Calculated properties

Zn3RuO4 (213) (I4/mmm) was studied in r2SCAN, where its surface energy equals 1.1 J/m2.
Within r2SCAN, Ge3N4 (P-43m) is found to have a net magnetic moment of 0.0 μB/atom.
Within r2SCAN, CoPd7Si4 (P-62m) is found to have a volume of 14 Å³/atom.
Within r2SCAN, PdHfO4 (P21/c) is found to have a density of 8.77 g/cm³, an energy above competing phases of 35 meV/atom and a cohesive energy of 5.73 eV/atom.